First-principles data

r2SCAN+rVV10 run on C26H24N6O8 [P-1] finished: average volume per atom = 8.7 A^3/atom
r2SCAN run on Al3 Y3 Zn2 [Cmcm] finished: avg. Bader charge (Y) = 1.51 e, avg. Bader charge (Zn) = -1.54 e, avg. Bader charge (Al) = -0.48 e
r2SCAN run on Hf2TaRh5 [Pbam] finished: L* = 76, CIELAB a* (+ red, − green) = 1, CIELAB b* = 1, C* = 2
r2SCAN run on cotunnite-type SrH2 [Pnma] finished: mean atoms-in-molecules (AIM) basin volume for Sr = 19.0 Å3, mean atoms-in-molecules (AIM) basin volume for H = 12.7 Å3